Simulation summary

Compound  Symmetry  Case  Method  Computed largest energy gap near the Fermi level [eV]  Computed HOMO-LUMO energy gap ΔEHL [eV]
Y3Ag3SnSe8  R-3m, rhombohedral  neutral Y-on-Ag antisite (Y_Ag), 30-atom cell  DFT-HSE06  0.618  0.000
Zn2SSe  Pm  Br substituting for S (site 3 of 3), 1 in 6  rev-vdW-DF2  1.190  0.000